Computed values

a free-standing (100) film of 8 cation layers cut from rock salt (Fm-3m) ZnO, 2×2 cell, with 4 H2O taken up on each face per 36 Å² cell by r²SCAN on r²SCAN+rVV10 geometries (remark: the same calculation in r2SCAN+rVV10 missed its lab check) -> surface energy (mean of both faces, relative to the crystal and free H2O at 0 K) -0.6 J/m², energy change from the bare film (per H2O taken up, negative if favorable) -0.783 eV
a free-standing (112) film of 7 cation layers cut from tetragonal (P42/nmc) HfO2, indexed on a 3.6 × 3.6 × 5.2 Å cell, bare by r²SCAN+rVV10 (remark: not checked against measurements) -> surface energy (mean of both faces) 2.0 J/m², magnitude of the difference between its faces' vacuum levels 0.00 eV
unsupported 4-cation-layer slab model of the (100) surface of cubic fluorite CeO2 (Fm-3m), no adsorbates by one-shot HSE06 on r²SCAN+rVV10 orbitals and geometries (remark: not checked against measurements) -> surface energy (mean of both faces) 1.5 J/m², energy relative to the bulk cubic (fluorite, Fm-3m) phase 672.3 meV per cation
a free-standing (001) film of 4 cation layers cut from α-PbO2-type (Pbcn) GeO2, indexed on a 4.3 × 5.3 × 4.8 Å cell, bare by LDA on r²SCAN+rVV10 geometries (remark: not checked against measurements) -> surface energy (mean of both faces) 1.6 J/m², energy relative to the bulk rutile (P42/mnm) phase 650.5 meV per cation
vacuum-separated Hf0.5Zr0.5O2 (110) slab containing 8 cation layers and constructed from the monoclinic structure (space group P21/c), 3 NH3 adsorbed on each side of the slab per 38 Å² cell, alternating Hf and Zr cation planes by r²SCAN on r²SCAN+rVV10 geometries (remark: not checked against measurements) -> surface energy (mean of both faces, relative to the crystal and free NH3 at 0 K) 0.3 J/m², energy relative to the bulk monoclinic (P21/c) phase and free NH3 at 0 K 93.3 meV per cation, energy of the crystal that it was cut from relative to the bulk monoclinic (P21/c) phase 0.3 meV per cation, energy change from the bare film (per NH3 taken up, negative if favorable) -1.004 eV
vacuum-separated ZrO2 (001) slab containing 6 cation planes and constructed from the tetragonal structure (space group P42/nmc), clean (2×1) slab, indexed to a 3.6 Å × 3.6 Å × 5.2 Å cell by r²SCAN on r²SCAN+rVV10 geometries (remark: not checked against measurements; it may have no barrier to the lower form; only metastable) -> surface energy (mean of both faces) 1.4 J/m², energy relative to the bulk monoclinic (P21/c) phase 451.6 meV per cation, magnitude of the difference between its faces' vacuum levels 0.00 eV
hexagonal cobalt metal (Co) (P63/mmc), (40-43) face, unreconstructed stepped surface, (10-11) terraces with closely spaced top two planes, edge termination second lowest in PBEsol energy, with 6-fold coordinated Co as its least coordinated atom by LDA on rescaled PBEsol geometries (remark: not checked against measurements) -> surface energy 3.3 J/m²; vs observed: Co (Fm-3m): mean surface energy 1.95 J/m² (solid at melting point)
freestanding Al2O3 thin film with (010) surfaces and 10 cation layers derived from the bulk θ structure (C2/m), Miller indices referred to a 11.8 × 2.9 × 5.6 Å cell, 3 HF adsorbed per 64 Å² surface cell on each side by PBEsol on r²SCAN+rVV10 geometries (remark: not checked against measurements) -> surface energy (mean of both faces, relative to the crystal and free HF at 0 K) 0.2 J/m², energy relative to the bulk α (corundum, R-3c) phase and free HF at 0 K 128.8 meV per cation, energy of the crystal that it was cut from relative to the bulk α (corundum, R-3c) phase 94.7 meV per cation, energy change from the bare film (per HF taken up, negative if favorable) -2.132 eV